DFT results

## TaNi2Te3 [P21/m], sheet, number of layers: 2
MS1 results
WF: 4.59 eV

## TaMn2S6, point defect Se_{S} (next to 2 Mn and 1 Ta) in a sheet, 1 in every 18 substituted
AM05 results
remark: doubtful: the result may have an error that comes from the set-up or the analysis
WF: 5.51 eV

## CaLaNiCu (010) surface [Amm2], d_slab = 5.9 Å
r2SCAN meta-GGA results
WF: 3.28 eV

## MgHf2Zr (110) surface [P4mm], d_slab = 10.9 Å
rev-vdW-DF2 results
WF: 3.96 eV

## RbK2PtO4 (100) surface [I-4m2], d_slab = 6.3 Å
r2SCAN meta-GGA results
WF: 4.02 eV

## La4Zn2In (0001) surface [R-3m], d_slab = 8.4 Å
BEEF-vdW results
WF: 2.65 eV

## Au2Cu (001) surface [I4/mmm], d_slab = 22.9 Å
TASK results
WF: 4.57 eV

## Au5Cu, (100) film, thickness ~10 Å, Li replacing the outermost Au atoms
HSE06 hybrid DFT results
remark: doubtful: this k-mesh is coarse for a metal
WF: 2.97 eV

## Ca5Pd4Ag [P4/mmm], (110) surface, 5.0 Å film
DFT (PBEsol) results
WF: 2.78 eV

## Hf2AgZn2 (101) surface [P4/mbm], d_slab = 10.2 Å
optB88-vdW results
WF: 4.01 eV

## IrCo2 (100) surface [C2/m], d_slab = 8.9 Å
DFT-LDA results
WF: 4.82 eV

## Y3Rh2PdIn3 (10-10) surface [P-62m], d_slab = 6.5 Å
SCAN+rVV10 results
WF: 3.31 eV

## V3Rh7, (100) film, ~13 Å thick ({110} of the parent cubic lattice), outermost Rh replaced by Pt
DFT (PBEsol) results
WF: 4.46 eV

## PdNi2Au3Sn6 (10-10) surface [P-3m1], d_slab = 7.1 Å
r2SCAN meta-GGA results
WF: 4.29 eV

## Cu2GeTe3, (010) film, about 13 Å thick
BEEF-vdW results
WF: 4.78 eV

## Al2VO5 (001) surface [Cmcm], d_slab = 14.3 Å
r2SCAN+D3(BJ)-ATM results
WF: 5.70 eV